Relaxed structures from a DFT study of the In vacancy at the In core of the perfect 60° dislocation in InP (F-43m)

They can include metastable forms and reference structures, such as a clean host or a free molecule. Learned potentials proposed many of the starting structures, and made any amorphous part.

The defect in the dipole's cell (In287P288, charge -2, net moment 1 μB), relaxed in r2SCAN:
575
Lattice="19.6787 -20.5315 -0.9592 23.5939 20.5315 0.4259 0 0 16.707" pbc="T T T"
P 25.857 -0.424 -0.297
In 28.245 0.48 -0.173
P 23.956 -3.829 -0.062
In 19.063 -2.973 -0.066
P 16.72 -3.881 0.039
In 26.371 -2.949 -0.04
P 21.723 -7.249 0.123
P 29.092 -7.181 0.138
In 24.131 -6.388 0.092
P 31.556 -3.562 0.115
P 21.504 -17.533 0.211
In 23.963 -16.656 0.203
P 24.134 -14.088 0.223
In 26.581 -13.251 0.228
P 26.644 -10.665 0.191
In 21.779 -9.81 0.2
In 29.079 -9.788 0.217
In 16.91 -6.421 0.207
In 31.513 -6.193 0.199
P 11.422 -0.63 0.237
In 16.767 -16.692 0.279
P 16.938 -14.133 0.339
In 19.332 -13.244 0.264
P 19.38 -10.685 0.261
In 14.614 -9.858 0.397
P 14.554 -7.325 0.407
In 34.147 -2.855 0.417
P 12.239 -10.732 0.533
In 12.066 -3.084 0.453
In 9.828 -6.619 0.641
P 42.122 -0.466 0.579
In 37.321 0.437 0.662
P 7.413 -7.332 0.765
P 9.806 -4.129 0.8
P 34.81 -0.361 0.776
P 37.96 2.946 0.781
In 5.354 -2.934 0.93
In 33.321 4.007 0.89
In 35.829 7.274 0.888
P 31.13 2.815 0.957
P 33.422 6.531 0.99
P 6.032 -0.445 1.14
In 1.299 0.465 1.102
In 31.016 10.68 1.105
In 8.567 0.385 1.163
P 9.211 2.9 1.193
In 28.673 7.346 1.189
P 28.619 9.876 1.212
In 11.797 3.61 1.279
In 26.486 3.861 1.348
P 11.774 6.258 1.256
P 26.318 6.417 1.3
In 14.191 7.215 1.321
P 14.209 9.829 1.258
P 21.489 9.811 1.341
In 16.646 10.678 1.325
In 23.889 10.688 1.306
P 23.951 13.248 1.344
P 16.725 13.26 1.327
In 26.346 14.148 1.297
P 16.864 2.955 1.446
P 19.121 6.389 1.383
In 21.529 7.247 1.369
In 19.171 14.096 1.365
P 19.395 16.657 1.433
P 26.542 16.7 1.393
In 21.849 17.544 1.437
P 14.93 -0.554 1.472
P 24.126 2.96 1.473
In 19.277 3.822 1.476
In 17.276 0.404 1.635
P 22.184 -0.456 1.73
In 24.561 0.423 1.729
P 29.827 -0.144 1.794
P 20.294 -3.846 2.042
In 22.681 -2.982 2.002
P 27.717 -3.759 2.066
In 15.507 -3.007 2.109
In 30.121 -2.669 2.109
P 25.391 -7.228 2.19
In 20.494 -6.397 2.205
In 27.814 -6.33 2.206
P 17.919 -17.573 2.35
In 20.336 -16.661 2.303
P 20.518 -14.101 2.345
In 22.935 -13.227 2.311
P 22.995 -10.661 2.289
P 30.279 -10.718 2.317
In 25.418 -9.801 2.272
P 18.114 -7.278 2.295
P 32.73 -7.155 2.305
In 15.777 -13.252 2.435
In 18.183 -9.827 2.352
In 35.2 -6.371 2.45
P 15.802 -10.707 2.473
In 13.361 -6.487 2.509
P 13.226 -3.963 2.518
P 35.379 -3.799 2.494
In 11.04 -9.927 2.635
In 37.889 -2.991 2.565
P 11.015 -7.414 2.709
P 38.539 -0.484 2.682
In 40.985 0.429 2.668
In 6.286 -6.444 2.872
In 8.775 -3.176 2.917
In 33.682 0.703 2.897
In 36.856 3.885 2.87
P 6.373 -3.907 3
P 34.45 3.152 2.987
In 30.009 3.858 2.984
P 36.988 6.423 2.962
In 32.23 7.338 3.087
P 2.434 -0.426 3.188
In 4.905 0.464 3.223
P 5.471 2.995 3.248
P 29.88 6.422 3.204
P 32.213 9.862 3.171
P 9.524 -0.732 3.284
In 7.985 3.799 3.277
P 8.103 6.385 3.281
In 10.569 7.195 3.331
In 27.45 10.722 3.31
In 13.006 10.76 3.331
In 13.563 0.258 3.436
P 13.141 2.842 3.39
P 27.677 2.974 3.425
P 15.454 6.37 3.426
In 25.127 7.269 3.389
P 17.863 9.811 3.419
P 25.071 9.826 3.387
In 20.285 10.666 3.43
P 27.482 13.263 3.374
In 22.779 14.112 3.441
In 15.561 3.783 3.502
In 22.918 3.835 3.544
P 22.741 6.393 3.461
In 17.88 7.234 3.462
P 20.363 13.232 3.452
P 23.005 16.67 3.518
In 25.425 17.589 3.493
In 28.208 0.44 3.631
P 20.529 2.968 3.583
P 18.558 -0.454 3.767
P 25.833 -0.451 3.829
In 20.938 0.425 3.783
P 23.95 -3.838 4.116
In 19.064 -2.972 4.11
In 26.367 -2.969 4.109
P 16.72 -3.879 4.216
P 31.589 -3.549 4.249
P 21.72 -7.252 4.299
P 29.1 -7.175 4.309
In 24.127 -6.396 4.264
P 21.505 -17.533 4.385
In 16.77 -16.687 4.44
In 23.963 -16.656 4.378
P 24.135 -14.088 4.398
In 19.332 -13.243 4.437
In 26.582 -13.249 4.404
P 19.378 -10.685 4.436
P 26.647 -10.663 4.366
In 21.778 -9.812 4.375
In 29.082 -9.783 4.39
In 16.912 -6.418 4.382
In 31.525 -6.183 4.364
P 11.422 -0.634 4.413
P 16.939 -14.131 4.511
In 14.621 -9.851 4.572
P 14.556 -7.319 4.584
In 12.065 -3.088 4.628
In 34.195 -2.863 4.58
P 12.244 -10.713 4.709
In 9.826 -6.624 4.815
P 42.119 -0.462 4.754
P 34.99 -0.394 4.833
In 37.438 0.428 4.776
P 7.411 -7.341 4.939
P 37.969 2.952 4.935
P 9.805 -4.133 4.976
In 5.354 -2.933 5.107
In 33.417 4.078 5.114
In 35.844 7.299 5.063
P 31.057 3.224 5.22
P 33.429 6.586 5.176
P 6.033 -0.445 5.317
In 8.568 0.385 5.34
In 1.298 0.465 5.279
In 28.694 7.289 5.294
In 31.015 10.669 5.273
P 9.211 2.9 5.37
P 11.775 6.258 5.432
P 14.209 9.829 5.434
P 28.628 9.832 5.365
In 11.798 3.611 5.456
In 26.494 3.853 5.493
P 26.326 6.405 5.468
In 14.192 7.215 5.497
In 21.529 7.247 5.545
P 21.488 9.811 5.518
In 16.646 10.679 5.501
In 23.888 10.687 5.481
P 23.951 13.248 5.521
P 16.723 13.261 5.501
In 19.169 14.097 5.543
In 26.345 14.151 5.473
P 14.93 -0.553 5.649
P 16.865 2.956 5.623
P 24.134 2.96 5.642
P 19.121 6.389 5.56
P 19.394 16.659 5.608
P 26.541 16.702 5.57
In 21.849 17.548 5.613
In 19.277 3.822 5.652
In 17.276 0.405 5.812
P 22.199 -0.453 5.901
P 29.33 -0.428 5.875
In 24.581 0.427 5.876
In 31.473 0.832 5.901
P 20.295 -3.843 6.218
P 27.698 -3.796 6.24
In 22.682 -2.981 6.176
In 15.508 -3.004 6.286
In 30.148 -2.867 6.278
In 25.416 -9.81 6.447
P 25.382 -7.239 6.366
In 20.496 -6.395 6.381
In 27.807 -6.365 6.38
P 17.918 -17.569 6.518
In 20.337 -16.661 6.477
P 20.517 -14.101 6.519
In 22.934 -13.23 6.487
P 22.993 -10.664 6.464
P 30.279 -10.717 6.492
In 18.188 -9.822 6.529
P 18.116 -7.274 6.471
P 32.731 -7.155 6.478
In 15.793 -13.241 6.611
P 15.807 -10.699 6.649
In 35.202 -6.377 6.629
In 13.364 -6.481 6.686
P 13.227 -3.959 6.695
P 35.39 -3.803 6.675
In 37.897 -2.986 6.741
In 11.047 -9.914 6.815
P 11.018 -7.403 6.887
P 38.55 -0.479 6.866
In 40.995 0.431 6.854
In 6.286 -6.447 7.045
In 33.996 0.647 6.967
In 36.914 3.907 7.042
In 8.776 -3.178 7.093
P 37.004 6.44 7.135
P 6.373 -3.909 7.175
P 34.531 3.142 7.171
In 29.916 4.035 7.335
In 32.25 7.372 7.283
P 2.433 -0.424 7.365
In 4.904 0.465 7.399
P 5.472 2.996 7.425
P 29.863 6.551 7.415
P 32.217 9.888 7.354
P 9.524 -0.733 7.46
In 7.985 3.8 7.453
P 8.103 6.385 7.457
In 10.569 7.195 7.507
In 27.457 10.703 7.463
In 13.007 10.758 7.507
P 27.484 13.249 7.541
In 13.564 0.259 7.613
P 13.142 2.843 7.567
P 27.645 3.002 7.625
P 15.455 6.371 7.603
P 22.746 6.392 7.634
In 17.881 7.234 7.639
In 25.133 7.265 7.559
P 17.863 9.811 7.595
P 25.074 9.821 7.559
In 20.285 10.666 7.607
P 20.362 13.233 7.628
In 22.778 14.113 7.617
In 15.562 3.783 7.68
In 22.922 3.834 7.717
P 23.004 16.672 7.694
In 25.424 17.591 7.669
P 20.533 2.968 7.758
P 18.563 -0.452 7.942
In 28.127 0.496 7.928
P 25.792 -0.463 8.018
In 20.945 0.424 7.954
P 23.949 -3.84 8.291
In 19.064 -2.971 8.287
In 26.367 -2.98 8.291
In 24.127 -6.399 8.442
P 16.721 -3.877 8.393
P 31.584 -3.564 8.448
P 26.645 -10.667 8.544
P 21.72 -7.252 8.476
P 29.096 -7.184 8.489
In 31.525 -6.211 8.545
P 21.506 -17.532 8.56
In 16.79 -16.684 8.619
In 23.964 -16.656 8.555
P 24.134 -14.088 8.575
In 26.582 -13.252 8.581
In 19.338 -13.241 8.614
P 19.381 -10.684 8.613
In 21.78 -9.812 8.552
In 29.082 -9.793 8.569
In 16.913 -6.416 8.559
P 11.421 -0.63 8.591
P 16.945 -14.128 8.689
In 14.623 -9.849 8.749
P 14.557 -7.318 8.761
In 12.066 -3.084 8.806
In 34.205 -2.884 8.759
P 12.246 -10.713 8.887
P 42.126 -0.462 8.937
In 9.828 -6.618 8.994
P 34.977 -0.404 9.036
In 37.444 0.434 8.961
P 7.412 -7.33 9.118
P 37.988 2.956 9.117
P 9.806 -4.128 9.154
In 35.852 7.298 9.24
In 5.353 -2.934 9.282
In 33.444 4.058 9.282
P 31.078 3.213 9.432
P 33.438 6.57 9.353
P 6.028 -0.444 9.494
In 8.564 0.385 9.516
In 1.303 0.466 9.459
P 9.209 2.9 9.547
In 28.663 7.351 9.514
In 31.017 10.683 9.458
In 11.796 3.611 9.632
P 11.774 6.258 9.609
P 14.209 9.829 9.611
P 28.619 9.878 9.554
In 26.347 14.146 9.641
In 26.466 3.864 9.714
P 19.123 6.389 9.736
P 26.316 6.415 9.653
In 14.191 7.214 9.674
In 21.532 7.246 9.721
P 21.49 9.811 9.694
In 16.647 10.676 9.679
In 23.892 10.686 9.655
P 23.951 13.247 9.696
P 16.726 13.258 9.68
In 19.171 14.098 9.72
P 26.541 16.699 9.744
P 14.935 -0.55 9.825
P 16.87 2.957 9.8
P 24.118 2.956 9.827
In 19.284 3.822 9.83
P 19.397 16.66 9.786
In 21.851 17.548 9.791
In 17.283 0.406 9.99
P 22.186 -0.458 10.083
P 29.321 -0.411 10.097
In 24.561 0.425 10.076
In 31.419 0.881 10.35
P 20.295 -3.844 10.395
P 27.692 -3.795 10.424
In 22.682 -2.984 10.356
P 25.381 -7.238 10.544
In 15.509 -3.002 10.463
In 30.137 -2.875 10.476
P 22.993 -10.663 10.642
In 25.416 -9.81 10.625
P 18.116 -7.273 10.648
In 20.496 -6.395 10.558
In 27.806 -6.368 10.561
P 17.927 -17.57 10.698
In 20.343 -16.66 10.656
P 20.52 -14.1 10.697
In 22.936 -13.229 10.665
P 30.278 -10.72 10.672
In 18.191 -9.821 10.706
P 32.731 -7.158 10.662
In 15.799 -13.238 10.789
P 15.81 -10.696 10.826
In 35.204 -6.383 10.807
In 13.366 -6.479 10.863
P 13.228 -3.957 10.872
P 35.391 -3.808 10.859
In 37.902 -2.989 10.921
In 11.05 -9.912 10.993
P 38.545 -0.48 11.05
In 40.993 0.431 11.031
P 11.019 -7.401 11.064
In 6.286 -6.44 11.224
In 34.026 0.681 11.175
In 36.937 3.915 11.224
In 8.776 -3.174 11.271
P 37.01 6.446 11.315
P 6.374 -3.903 11.352
P 34.549 3.165 11.354
P 2.427 -0.425 11.549
In 29.92 4.055 11.548
In 32.257 7.368 11.462
P 32.22 9.886 11.529
P 9.525 -0.731 11.636
In 4.9 0.464 11.579
P 5.468 2.995 11.603
In 7.982 3.798 11.631
P 8.102 6.384 11.635
P 29.862 6.569 11.595
P 13.143 2.844 11.743
In 10.569 7.192 11.685
In 25.126 7.269 11.749
P 25.071 9.825 11.739
In 27.446 10.728 11.655
In 13.007 10.753 11.685
P 27.481 13.268 11.722
In 13.566 0.26 11.788
P 27.651 3.009 11.817
P 15.456 6.372 11.779
P 22.742 6.391 11.814
In 17.882 7.235 11.815
P 17.864 9.813 11.773
In 20.287 10.668 11.784
P 20.363 13.235 11.807
In 22.78 14.114 11.794
In 25.424 17.588 11.846
P 20.534 2.967 11.94
In 15.563 3.784 11.855
In 22.923 3.833 11.912
P 23.002 16.673 11.874
P 18.567 -0.45 12.123
In 20.95 0.425 12.145
P 25.785 -0.461 12.209
In 28.115 0.504 12.182
P 23.949 -3.839 12.471
In 19.066 -2.97 12.464
In 26.366 -2.977 12.485
In 24.127 -6.397 12.622
P 16.722 -3.876 12.569
P 31.579 -3.56 12.629
P 21.499 -17.534 12.743
In 23.96 -16.657 12.735
P 26.644 -10.666 12.722
In 21.78 -9.811 12.73
In 29.081 -9.792 12.748
P 21.72 -7.251 12.654
P 29.094 -7.182 12.67
In 16.914 -6.416 12.737
In 31.522 -6.208 12.728
In 16.796 -16.685 12.798
P 24.133 -14.089 12.754
In 26.581 -13.253 12.759
In 19.339 -13.241 12.792
P 19.381 -10.683 12.791
P 11.423 -0.629 12.766
P 16.947 -14.128 12.867
In 14.624 -9.849 12.927
P 14.558 -7.317 12.938
In 34.201 -2.884 12.942
In 12.066 -3.083 12.983
P 12.247 -10.713 13.064
P 42.099 -0.456 13.13
In 37.441 0.431 13.15
In 9.829 -6.618 13.172
P 34.978 -0.41 13.226
P 7.413 -7.329 13.294
P 9.807 -4.127 13.33
P 37.998 2.952 13.296
In 35.849 7.298 13.419
In 5.354 -2.933 13.461
In 33.432 4.052 13.472
P 33.437 6.568 13.533
In 1.286 0.465 13.642
P 31.066 3.232 13.633
In 31.017 10.683 13.634
P 6.033 -0.445 13.67
In 8.568 0.386 13.693
P 9.211 2.901 13.724
In 28.658 7.355 13.7
P 28.617 9.884 13.731
In 11.798 3.611 13.809
P 11.775 6.258 13.786
P 26.316 6.413 13.834
P 14.21 9.83 13.789
In 23.889 10.689 13.834
In 26.346 14.15 13.826
In 26.497 3.861 13.933
P 19.121 6.389 13.913
In 14.192 7.214 13.851
In 21.53 7.247 13.901
P 21.489 9.811 13.87
In 16.647 10.68 13.857
P 23.952 13.248 13.873
P 16.723 13.264 13.863
In 19.17 14.101 13.899
P 26.542 16.701 13.923
P 14.932 -0.552 14.001
P 16.865 2.957 13.976
P 24.136 2.962 14.013
In 19.278 3.822 14.007
P 19.391 16.665 13.973
In 21.847 17.55 13.971
In 17.277 0.405 14.165
P 22.208 -0.447 14.271
P 29.314 -0.39 14.33
In 24.593 0.434 14.291
In 22.683 -2.976 14.536
P 20.297 -3.841 14.572
P 27.698 -3.784 14.607
In 15.509 -3.003 14.64
P 25.382 -7.235 14.722
In 20.498 -6.392 14.737
In 27.805 -6.355 14.741
In 30.145 -2.846 14.666
In 31.374 0.943 14.697
In 20.331 -16.663 14.838
In 22.933 -13.23 14.843
P 22.993 -10.663 14.82
P 30.279 -10.718 14.849
In 25.415 -9.808 14.803
P 18.118 -7.272 14.825
P 32.728 -7.154 14.843
P 17.91 -17.573 14.888
P 20.516 -14.103 14.877
In 18.19 -9.82 14.884
In 15.798 -13.236 14.966
P 15.81 -10.696 15.004
In 13.367 -6.479 15.04
In 35.197 -6.37 14.99
P 13.228 -3.957 15.049
P 35.373 -3.793 15.053
In 37.884 -2.982 15.105
In 11.052 -9.911 15.17
P 11.021 -7.401 15.242
In 40.951 0.431 15.228
P 38.484 -0.466 15.271
In 6.286 -6.443 15.402
In 8.776 -3.176 15.448
In 34 0.686 15.352
In 36.939 3.918 15.397
P 6.374 -3.906 15.53
P 34.565 3.16 15.525
P 37.011 6.447 15.491
In 32.252 7.378 15.64
P 2.434 -0.426 15.719
P 32.223 9.895 15.705
P 9.525 -0.732 15.814
In 4.905 0.464 15.753
P 5.471 2.995 15.78
In 7.984 3.799 15.807
In 29.99 4.083 15.825
P 8.103 6.385 15.812
P 29.858 6.593 15.776
In 27.45 10.72 15.84
P 13.141 2.842 15.92
In 10.569 7.194 15.862
In 25.127 7.274 15.927
P 17.864 9.811 15.949
P 25.07 9.829 15.916
In 13.006 10.758 15.862
P 27.482 13.262 15.902
In 13.565 0.259 15.965
P 27.704 2.991 16.001
In 15.561 3.783 16.032
P 15.455 6.371 15.956
P 22.743 6.393 15.991
In 17.881 7.234 15.992
In 20.286 10.666 15.96
P 20.364 13.232 15.981
In 22.781 14.112 15.97
P 23.005 16.67 16.048
In 25.425 17.588 16.023
P 20.529 2.968 16.114
In 22.918 3.834 16.085
P 18.558 -0.454 16.296
In 20.938 0.425 16.315
